InCrS3, neutral In vacancy in a sheet, 20-atom cell
functional: DFT-PBEsol
net spin moment of the cell: 9 μB
largest spin moment on one atom: 2.610 μB

chalcopyrite CuInSe₂, In-site W, site fraction 1/10
functional: AM05
net spin moment of the cell: 1.073 μB
largest spin moment on one atom: 0.758 μB

chalcopyrite AgAlS2 (I-42d), V substituting for Al, 1 in 8
functional: r²SCAN+D3(BJ)-ATM
net spin moment of the cell: 2 μB
largest spin moment on one atom: 1.748 μB

Mg₇NiO₈ (P4/mmm), neutral Mg vacancy (site 1 of 4), 32-atom host supercell
functional: PBEsol+SOC
remark: doubtful
net spin moment of the cell: 0.486 μB
largest spin moment on one atom: 0.200 μB
largest orbital moment on one atom, in size: 0.032 μB